First-principles data

* the aqueous oxidation of the Ge-Si bond of Ge(SiH3)3-SiH3 (a cluster model of SiGe) by H2O2 with HCl, 3 further explicit waters, etchant at 1 mol/L, its parts already together, one-step oxidation: ωB97M-V/SMD//B3LYP-D4 (remark: this method missed its lab check) G(reactant complex) − G(separated reactants) at 25 °C 32.0 kJ/mol, TS free energy vs. isolated reactants (Ge-O and Si-O made, Ge-Si and O-O broken, with H transfer) at 25 °C 137.1 kJ/mol, Gibbs free energy change from the separated reactants to the product complex at 25 °C -413.6 kJ/mol
* aqueous-phase scission of the aluminum–nitrogen bond in AlCl2(H2O)-NHAl(OH)2(H2O) (a molecular model for AlN) by HF, extra explicit waters: 3, etchant: 1 M, path: new group binds to the metal first: PBE0-D3(BJ)/SMD//B3LYP-D4 (remark: this method missed its lab check; includes the metal's uptake of water; the metal may hold too few waters; forms with a further bridge, which can be much lower, were left out) G(reactant complex) − G(separated reactants) at 25 °C -14.8 kJ/mol, Gibbs free energy difference ΔG at 25 °C of transition state 1 (Al-F formation accompanied by H transfer) with respect to the sum of the isolated reactants 11.3 kJ/mol, relative free energy of the pre-cleavage intermediate carrying a new non-aqua ligand on the metal (25 °C, sum of isolated reactants set to zero) -33.9 kJ/mol, ΔG(isolated reactants → transition state 2) for cleavage of the Al–N bond at 25 °C 15.1 kJ/mol, Gibbs free energy change from the separated reactants to the product complex at 25 °C -83.8 kJ/mol
* the aqueous cleavage of the Si-O bond of Si(OH)3-OC2H5 (a cluster model of deposited SiO2) by water, 3 further explicit waters, in pure water, associative path: PBE0-D3(BJ)/SMD//B3LYP-D4 (remark: this method missed its lab check) G(reactant complex) − G(separated reactants) at 25 °C 4.9 kJ/mol, ΔG‡(TS1) vs. separated reactants (Si–O formation, 25 °C) 66.9 kJ/mol, free-energy difference at 25 °C (first intermediate, an adduct, minus separated reactants) 61.4 kJ/mol, ΔG of the second intermediate vs. separated reactants (adduct, 25 °C) 89.7 kJ/mol, Gibbs energy of the third reaction intermediate (adduct) minus the summed Gibbs energies of the individual reactants at 25 °C 58.8 kJ/mol, Gibbs free energy change from the separated reactants to the product complex at 25 °C 3.8 kJ/mol
* cleavage of the Ge–Ge bond in the Ge cluster model Ge(GeH3)(OH)2-GeH3 by aqueous HF2⁻, with 2 extra water molecules treated explicitly, 1 mol L⁻¹ etchant, direct pathway involving no adduct: LC-ωPBE-D3(BJ)/SMD//B3LYP-D4 (remark: this method missed its lab check) G(reactant complex) − G(separated reactants) at 25 °C 19.6 kJ/mol, G(TS1) − G(separated reactants) for Ge-F formation and Ge-Ge cleavage at 25 °C 135.8 kJ/mol, ΔG(separated reactants → intermediate) at 25 °C, with the bond cleaved and a new substituent on the central atom 125.2 kJ/mol, Gibbs free energy of TS2 (3 H transfers) relative to the separated reactants at 25 °C 135.8 kJ/mol, Gibbs free energy change from the separated reactants to the product complex at 25 °C 0.2 kJ/mol
* the aqueous cleavage of the Si-O bond of SiF3-OAl(OH)2(H2O) (a cluster model of a silicate of Al) by OH⁻, 3 further explicit waters, etchant at 1 mol/L, associative path: PBE0-D3(BJ)/SMD//B3LYP-D4 (remark: this method missed its lab check; includes the metal's uptake of water; the metal may hold too few waters; forms with a further bridge, which can be much lower, were left out) G(reactant complex) − G(separated reactants) at 25 °C -71.7 kJ/mol, ΔG‡(TS1) vs. separated reactants (Si–O formation, 25 °C) -55.9 kJ/mol, free-energy difference at 25 °C (first intermediate, an adduct, minus separated reactants) -62.9 kJ/mol, Gibbs free energy of TS2 (2 H transfers) relative to the separated reactants at 25 °C -51.9 kJ/mol, ΔG of the second intermediate vs. separated reactants (adduct, 25 °C) -70.2 kJ/mol, Gibbs free energy of TS3 (H transfer) relative to the separated reactants at 25 °C -62.1 kJ/mol
* aqueous-phase hydrolysis of the Ge-O linkage by water in the Ge(OH)3-OGe(OH)3 cluster representing GeO2, in water alone, 1 additional explicit solvent water, associative mechanism: ωB97M-V/C-PCM//B3LYP-D4 (remark: this method missed its lab check) G(reactant complex) − G(separated reactants) at 25 °C 12.9 kJ/mol, G_rel of the intermediate (adduct, 25 °C, separated reactants as reference) 25.7 kJ/mol, ΔG_TS2 (Ge-O breaking + 2 H transfers, T = 25 °C, relative to the free reactants) 69.8 kJ/mol, Gibbs free energy change from the separated reactants to the product complex at 25 °C 20.1 kJ/mol
* Si–Si bond rupture in aqueous medium with HF as the etching species (silicon represented by the cluster Si(SiH3)(OH)2–SiH3), 1 M etchant, 2 more waters treated explicitly, associative channel: DLPNO-CCSD(T)/CBS//B3LYP-D4 plus ωB97M-V/SMD solvation (remark: this method missed its lab check) G(reactant complex) − G(separated reactants) at 25 °C 22.2 kJ/mol, Gibbs energy change at 25 °C on going from the separated reactants to transition state 1 (Si-F formation accompanied by 2 H transfers) 73.2 kJ/mol, G_rel of the intermediate (adduct, 25 °C, separated reactants as reference) 68.5 kJ/mol, free energy of the second transition state (Si–Si bond breaking, 2 hydrogen transfers) with respect to the isolated reactants at 25 °C 92.5 kJ/mol, Gibbs free energy change from the separated reactants to the product complex at 25 °C -114.4 kJ/mol
* Si-H bond cleavage in SiH(SiH3)2-H (Si cluster model) by aqueous HF, 1 M etchant, 4 more waters treated explicitly, associative channel: LC-ωPBE-D3(BJ)/SMD//B3LYP-D4 (remark: this method missed its lab check) G(reactant complex) − G(separated reactants) at 25 °C 29.8 kJ/mol, G_rel of the intermediate (adduct, 25 °C, separated reactants as reference) 80.2 kJ/mol, free energy of the second transition state (Si–H bond breaking with 2 hydrogen transfers) with respect to the isolated reactants at 25 °C 89.4 kJ/mol, Gibbs free energy change from the separated reactants to the product complex at 25 °C -20.4 kJ/mol